Calculations on Cr12P7 [P-6] with DFT (r2SCAN) (remark: metallic, and in good metals electrons carry most of the heat) yield a B/G of 1.06, a longitudinal sound velocity of 6.28 km s⁻¹, a transverse speed of sound of 4.06 km s⁻¹, an average sound velocity of 4.45 km s⁻¹, a Debye temperature θD of 568 K and a κL,min of 1.5 W m-1 K-1.
With hybrid DFT (HSE06), we obtain for Na2(OH)I [P21/m] a calculated VBM–CBM gap of 3.9 eV.
Calculations on PbNaIF2 [Cmcm] with hybrid DFT (HSE06) yield a calculated smallest direct band-gap energy Eg,dir of 4.09 eV, a calculated Eg^SOC of 3.23 eV and a calculated minimum direct band gap with spin-orbit coupling of 3.37 eV.
Calculations on Sc2SeS [R-3m] with DFT (r2SCAN) yield a shortest Sc–S distance of 2.56 angstrom and a shortest Sc–Se distance of 2.78 angstrom.
With DFT (r2SCAN), we obtain for RbTlSiTe2S [C2/m] a r2SCAN band gap without spin-orbit coupling of 1.89 eV.
With DFT (r2SCAN), we obtain for InAuSrBa [Amm2] a barium 5p occupation number per atom of 6.0, an EF-referenced center of mass of the occupied Ba 5p partial DOS of -14.16 eV, a gold 5d occupation number per atom of 9.8, an EF-referenced center of mass of the occupied Au 5d partial DOS of -4.51 eV, an indium 5s occupation number per atom of 1.7 and an EF-referenced center of mass of the occupied In 5s partial DOS of -5.29 eV.
Calculations on VPaRbO4 [Imma] with r2SCAN+U yield an effective mass of holes in the a direction of 4.0 mₑ.
Calculations on L21 InAu2Sc with DFT (r2SCAN) yield an unscreened Drude ħω_p of 6.13 eV, a lowest volume plasmon energy Ep of 11.87 eV, a LSPR quality factor −ε′/ε″ (λ = 633 nm) of 0.66, a percentage of solar radiation absorbed by an opaque slab of 35 %, a luminous transmittance T_lum for a 10 nm thin film of 32 % and a mean interband ε″ (800–2500 nm) of 30.
With DFT (r2SCAN), we obtain for In3Ag5Mg2 [C2/m] an interband ε2 at 0.5 eV of 72, an interband ε2 at 0.75 eV of 68, an interband ε2 at 1 eV of 47, an interband ε2 at 1.25 eV of 36, an interband ε2 at 1.5 eV of 31 and an interband ε2 at 2 eV of 23.
With DFT (r2SCAN), we obtain for CuPd2Hf [Pmmn] an average net Bader charge per Hf atom of 1.79 e, an average net Bader charge per Pd atom of -0.80 e and an average net Bader charge per Cu atom of -0.19 e.
With r2SCAN+rVV10, we obtain for CaBaAsH [P6_3mc] an enthalpy of formation of -1.1 eV per atom.
Calculations on Sr2Au4ZnIn3 [P-4m2] with DFT (r2SCAN) yield an unscreened Drude ħω_p of 4.96 eV, an unscreened plasma energy (minimum over polarisation directions) of 4.30 eV, a lowest volume plasmon energy Ep of 8.18 eV, a LSPR quality factor −ε′/ε″ (λ = 633 nm) of 0.88, a percentage of solar radiation absorbed by an opaque slab of 30 % and a luminous transmittance T_lum for a 10 nm thin film of 28 %.